DFT results

When AgAuZrHf (space group P4mm, No. 99) is calculated with PET-OMAD-S (machine-learned potential) (remark: without LO-TO splitting), the highest optical phonon frequency at Γ is 191 cm⁻¹. When YLaMg (space group I4mm, No. 107) is calculated with DFT (PBEsol) (remark: without LO-TO splitting), the highest optical phonon frequency at Γ is 203 cm⁻¹. When ZnMgSr (space group P-6m2, No. 187) is calculated with DFT (r2SCAN) (remark: without LO-TO splitting), the highest optical phonon frequency at Γ is 214 cm⁻¹. When Ga2CoZr (space group Cmcm, No. 63) is calculated with DFT (PBEsol) (remark: without LO-TO splitting), the highest optical phonon frequency at Γ is 274 cm⁻¹.